Calculated properties

The reaction BH3(g) → BH2* + H* (dissociative adsorption) at the two atoms of one dimer (bare Ge and bare Ge) on otherwise hydrogen-terminated Ge(001) 2x1 surface (lateral cell area of 2.56 nm²) was studied in transition-state theory on rev-vdW-DF2//r2SCAN+rVV10 (remark: r2SCAN+rVV10 missed its lab check on barriers), where its lg(k/s⁻¹), adsorbed state → TS, at 300 °C equals 12.1.
gaseous MgMe(OH)⁺ (doublet, cation of: hydroxo(methyl)magnesium) was studied in ωB97X-D3(BJ), where its ZPE equals 1.207 eV, its smallest harmonic wavenumber equals 48 cm⁻¹ and its maximum harmonic wavenumber ν̃_max equals 4046 cm⁻¹.
Within G0W0@r2SCAN + r2SCAN relaxation energies, W incorporated on the C sublattice (WC) in 3C-silicon carbide in F$\bar{4}$3m, no. 216 (remark: spin-orbit coupling matters here, and is left out; less sure for a partly filled d or f shell; a charge may not be stable; an unsure finite-size correction; not converged with the cell's size; not checked against measurements) is found to have a (4+/2+) transition level above the valence band of -0.13 eV.
Within PBE0-D3(BJ)//ωB97X-D3(BJ), gaseous YO (name: yttrium monoxide) (remark: not checked against measurements) is found to have a vertical IE of 6.18 eV, an IP_ad of 6.12 eV, an EA (vertical) of 1.17 eV, an electron affinity E(optimized neutral) − E(optimized anion) of 1.18 eV and a vertical detachment energy of the anion of 1.23 eV.
An O atom (neighbours Zn at 1.90 Å (which has 4 O), In at 2.07 Å (5 O), In at 2.08 Å (4 O); 2.48 Å from the defect) at an O vacancy holding two H (charge +1; as two H on metals; the missing O was bonded to 2 In and 1 Ga; nearest metals Ga at 1.7 Å, In at 2.0 Å, In at 2.4 Å, Ga at 3.3 Å and Zn at 3.9 Å) in InGaZnO$_{4}$ in a low-density amorphous state at 4.75 g/cm³ was studied in r²SCAN (remark: a learned potential made the glass; the structure isn't a minimum in HSE06; this form is never the stable one in HSE06), where its contact hyperfine parameter for O-17 equals -37.2 MHz, its ¹⁷O hyperfine principal value (smallest in magnitude) equals -28.1 MHz, its principal ¹⁷O HFCC (middle in magnitude) equals -28.9 MHz and its ¹⁷O hyperfine tensor eigenvalue of greatest magnitude equals -54.5 MHz.
Within r2SCAN on r2SCAN+rVV10 geometries, an O atom (in ClMoO2; bonded to Mo, and to Zn of the surface) of the adsorbed product of the step O-H* + MoO2Cl2 → O-MoO2Cl* + HCl on ZnO(0001) (wurtzite, hydroxylated, 5.6 bridging OH/nm²) (coverage = 0.92/nm2) (remark: the slab has an unscreened polarization field; the product may have lower forms) is found to have a Bader effective charge of oxygen in the ground state of -1.01 e.
the gas-phase reaction Ru(thd)2(CO)2 → Ru(thd)2(CO) + CO (thd: 2,2,6,6-tetramethyl-3,5-heptanedionato) was studied in a collision-limit estimate on PBE0-D3(BJ) (remark: not checked against measurements), where its log10 of an upper bound on the high-pressure rate constant in s⁻¹ at 200 °C equals -1.7, its log10 of an upper bound on the high-pressure rate constant in s⁻¹ at 300 °C equals 1.7 and its log10 of an upper bound on the high-pressure rate constant in s⁻¹ at 400 °C equals 4.1.
the reaction H$_{3}$PO$_{4}$ + Ge(OH)$_{3}$(OGeH$_{3}$) → P(O)(OH)$_{2}$(OGe(OH)$_{3}$) + GeH$_{3}$(OH) in aqueous solution (in pure water, 1 M undissociated molecules, continuum solvation only) was studied in DLPNO-CCSD(T)/CBS//B3LYP-D4 plus ωB97M-V/SMD solvation (remark: checked against only a few measurements), where its ΔG$_{rxn}$ at 25 °C equals 6.6 kJ/mol.
An O atom (bonded to 1 In, 1 Ga and 2 Zn; 3.74 Å from the defect) at interstitial H (charge -1; as a hydroxyl; nearest metals Zn at 2.4 Å, Zn at 2.5 Å, Ga at 2.5 Å, Ga at 2.8 Å and In at 3.2 Å) in a-InGaZnO (In:Ga:Zn = 1:1:4) was studied in r²SCAN (remark: not checked against measurements; a learned potential made the glass; it may ionize in a larger cell; metals trap two of the electrons, and in HSE06 such forms are almost never as stable as charge +1; includes a lasting rearrangement of the glass; without the cell's charged background, about 0.2 eV higher per unit of positive charge; with the core hole its sign may differ), where its O 1s XPS binding energy shift (initial-state approximation) referenced to the mean of all O sites in the defect-free film equals 0.15 eV and its O 1s BE shift (initial state only, same atom, defective minus pristine) equals 0.04 eV.
the reaction Al(C$_{2}$H$_{5}$)$_{2}$* + NiCl$_{2}$* → Al(C$_{2}$H$_{5}$)$_{2}$Cl* + NiCl* on the Al/Ni-terminated NiAl(110) surface was studied in rev-vdW-DF2 (remark: this method puts whole depositions too far uphill), where its ΔE$_{rxn}$ (species adsorbed separately) equals -0.03 eV.
an adlayer of TaCp on N-terminated ε-TaN(10-11) (1.96 nm² cell) was studied in rev-vdW-DF2, where its electron work function at a surface coverage of 0.5 nm⁻² equals 3.96 eV, its mean net charge per adsorbate from Bader analysis, coverage 0.5 per nm² equals 0.75 e, its electron work function at a surface coverage of 1.0 nm⁻² equals 3.76 eV, its mean net charge per adsorbate from Bader analysis, coverage 1.0 per nm² equals 0.72 e, its electron work function at a surface coverage of 1.5 nm⁻² equals 3.71 eV and its mean net charge per adsorbate from Bader analysis, coverage 1.5 per nm² equals 0.70 e.
F interstitial in amorphous In-Ga-Zn-O (In:Ga:Zn = 1:1:2) (site occupied as fluoride at defect charge -1, F lying 2.19 Å from one Zn and 2.24 and 2.24 Å from two In cations, electron chemical potential at the CBM, ½F$_{2}$ reference state) was studied in DD-PBE0 (remark: a learned potential made the glass; not checked against measurements; one site in one model), where its defect formation energy, q = -1 equals -3.60 eV.
Within r2SCAN+rVV10, lutetium-doped GaN, hexagonal BN-like polymorph with planarity enforced, 16.7% cation-site doping (-2% biaxial strain relative to the wurtzite phase's (0001) plane, one Ga$_{40}$Lu$_{8}$N$_{48}$ SQS cell) (remark: not checked against measurements) is found to have a total energy relative to the wurtzite-structure film of 554.2 meV per formula unit.
MeOH adsorbed on AlN(0001), with NH2 on three in four of the top Al atoms and NH3 on the rest (coverage 1.00 per nm², intact) was studied in ωB97M-V//r2SCAN+rVV10 (remark: not checked against measurements; the slab has an unscreened polarization field), where its adsorbate binding energy E$_{b}$ (more negative = stronger binding) equals -0.40 eV.
A C interstitial defect ($\mathrm{C_{i}}$) in Co (cobalt) in Fm$\bar{3}$m, no. 225 (FM, most stable site, C with 6 Co neighbors, C chemical potential from diamond) was studied in PBEsol on rescaled RPBE geometries (remark: the same calculation in RPBE missed its lab check on heats of solution), where its heat of solution without zero-point correction equals 0.24 eV.
A Mg atom (bonded to 4 C, and to 3 Ir of the surface) of intact adsorbed MgCp2 on pristine iridium (111) substrate (coverage = 0.98/nm2) was studied in RPBE ΔSCF on r2SCAN+rVV10 geometries (remark: not checked against measurements; partly dissociated, with a bond stretched by over 18%), where its core-level Mg 2p3/2 binding-energy shift (relative to Mg bonded to 10 C in gaseous MgCp2, after adding the adsorbate-free surface's work function) equals -0.80 eV.
Within PBE0-D3(BJ)//ωB97X-D3(BJ), the gas-phase dissociative electron attachment e⁻ + Ni(dmamp) → Ni⁻ + dmamp (dmamp: 1-dimethylamino-2-methyl-2-propoxo) (remark: not checked against measurements; the double hybrid and the other functionals disagree) is found to have a 0 K thermochemical limit for the reaction of 2.41 eV.
a free-standing (-101) film of 8 cation layers cut from monoclinic (P21/c) ZrO2 (with 3 × (O added as a peroxide) on each face per 35 Å² cell) was studied in one-shot HSE06 on r2SCAN+rVV10 orbitals and geometries (remark: this method missed its lab check; the k-mesh can miss a band edge), where its bulk-referenced ionization potential (average of the two surfaces) equals 9.08 eV.
Within PBEsol (partly with r2SCAN force constants) + T-matrix and Boltzmann transport, Hf incorporated on the Al sublattice (HfAl) in zinc blende aluminum arsenide (q = +1, defect density 1×10²⁰ cm⁻³, without phonon-carrier scattering) (remark: the same calculation in r2SCAN missed its lab check on dopants that give free carriers; the defect's scattering is probably a little low) is found to have a lattice thermal conductivity reduction at 300 K of 68 % and a defect contribution to the thermal resistivity at 300 K of 30 m K/kW.
Within HSE06, an O vacancy with 2 N in place of 2 O beside it near the interface of amorphous HfO$_{2}$ on amorphous InGaZn$_{4}$O$_{7}$ (0.2 Å from interface 1 on the amorphous HfO$_{2}$ side) (remark: one site in one model; the defect moves or rebonds away from this site) is found to have a total spin moment in charge state +3 of 1 Bohr magnetons and a highest Hirshfeld atomic spin density, on N, q = +3 of 0.44 Bohr magnetons.
Within ωB97M-V//ωB97X-D3(BJ), gaseous InMe(SiH3) (name: methyl(silyl)indium) (remark: not checked against measurements) is found to have a vertical IE of 6.80 eV, an IP_ad of 5.88 eV, an EA (vertical) of 1.03 eV, an electron affinity E(optimized neutral) − E(optimized anion) of 1.63 eV and a vertical detachment energy of the anion of 1.99 eV.
An O vacancy holding one H (charge 0; as H on metal; the missing O was bonded to 3 Ga; nearest metals Ga at 1.6 Å, Ga at 1.9 Å, Ga at 2.1 Å, Ga at 3.6 Å and Ga at 3.6 Å) in amorphous Ga-Zn-O with Ga:Zn = 2:1 was studied in HSE06 (remark: not checked against measurements; a learned potential made the glass), where its energy relative to the average of the two neighboring charge states (positive if this form is never stable) equals 0.96 eV.
Within r2SCAN with semicore states, a Ga atom (bonded to 4 O at 1.81 to 1.92 Å) (the lower in coupling of 2 such) in a-InGaZnO (In:Ga:Zn = 4:2:3) (non-defective cell, melt-quench realization 4) (remark: such values missed their lab check; a learned potential made the glass) is found to have a NQCC C_Q for Ga-71 of 20.1 MHz.
Within DD-r2SCAN, interstitial Be in wurtzite GaN in P63mc (in its lowest form at each charge) (remark: not checked against measurements) is found to have a relaxation volume at charge +2, Fermi level at the top of the valence band of 6.9 Å3, a trace of the relaxation volume tensor for q = +2, E$_{F}$ at the CBM of 18.9 Å3, a strain derivative of the defect formation energy, dE_f/dε, for biaxial tension in the (001) plane, q = +2, E$_{F}$ at the VBM of -133 meV/% and a strain coefficient of the formation energy for uniaxial stress along [100], tension positive, charge state q = +2, E$_{F}$ = VBM of -45 meV/%.
the reaction Ru(dmbd)(CO)3* + O* → Ru(CH3C(CH)C(CH2)CH3)(CO)3* + OH* on Ru(0001) precovered with 7.5 O per nm² (1.59 nm² cell, dmbd: 2,3-dimethylbutadiene) was studied in rev-vdW-DF2 (remark: this method missed its lab check on clean surfaces' barriers; the clean surface's cell may differ in width), where its transition-state energy relative to that on the clean surface, both referenced to the gas phase equals 1.51 eV.
gaseous Mo(NtBu)H (name: (tert-butylimido)hydridomolybdenum) was studied in ωB97M-V without VV10//ωB97X-D3(BJ) (remark: not checked against measurements), where its mean static electronic polarizability ⟨α⟩ equals 17.2 Å3.
TiO$_{2}$ in the rutile structure ((101) film at -2% biaxial strain, space group P21/c, the ideal rutile cell's axes, single domain at 0 K and fixed strain) was studied in LDA (remark: the same calculation in r2SCAN+rVV10 missed its lab check; functionals disagree over twofold along one direction; undoped rutile TiO2 comes out much too soft), where its orientationally averaged static dielectric constant equals 172, its static dielectric constant perpendicular to the film equals 243, its static dielectric constant along a equals 165, its static ε$_{r}$ along b equals 139 and its c-axis static dielectric constant equals 211.
aluminum-doped P6₃mc ZnO with 1.39% substitution on the zinc sublattice (5.9×10²⁰ dopant atoms/cm³) (regularly spaced neutral dopants, constrained to the pristine r2SCAN cell, no SO coupling) was studied in TASK on r2SCAN geometries (remark: the same calculation in HSE06 missed its lab check), where its m$_{opt}$,∥c (undoped host, RBA, matched electron concentration) equals 0.386 m_e and its optical effective mass perpendicular to the c axis (undoped host, rigid bands, same electron concentration) equals 0.404 m_e.
The reaction Si-N + H2S → Si-SH + H-N of one molecule with one Si-N bond in amorphous Si3N4 (at one 1.74 Å bond picked as typical, with the attacked Si bonded to 4 N, and the leaving N to 3 Si at angles of 109° and 130° to the bond) was studied in PBE0-D3(BJ) on r2SCAN+rVV10 geometries (remark: a learned potential made the glass; the attacked bond doesn't fully break), where its calculated zone-centre energy gap of the cell at the reaction's saddle point equals 4.66 eV and its calculated HOMO–LUMO gap of the product cell at Γ equals 5.00 eV.
In on a lattice site (InSi) in diamond cubic silicon was studied in DD-RSH-CAM, where its nearest-neighbour distance d$_{NN}$ of In (neighbour: Si), charge -1 equals 2.51 angstrom and its displacement of In from the lattice site in charge state -1 equals 0.01 angstrom.
Within harmonic transition-state theory on RPBE//rev-vdW-DF2, SiF$_{2}$I* dissociation to SiF$_{2}$* + I* over the hexagonal MoSi$_{2}$(10$\bar{1}$1) surface with Si termination (remark: the surface itself rearranges) is found to have a log10 of the forward rate constant in s⁻¹ at 200 °C of 8.4, a log10 of the forward rate constant in s⁻¹ at 300 °C of 9.1, a log10 of the forward rate constant in s⁻¹ at 400 °C of 9.6 and a lg(k$_{rev}$/s⁻¹) at 300 °C, site-normalised, unit coverages of 4.6.
an extra Cu atom in amorphous W39Si23N38 (relaxed from the largest voids, mean over sites) was studied in r²SCAN (remark: this method missed its lab check; a learned potential made the glass; single hops understate the barrier to diffusion), where its lowest single-hop migration barrier equals 0.85 eV and its formation energy of the saddle-point configuration of the lowest-barrier hop, with μ_Cu = E(bulk Cu) equals 1.18 eV.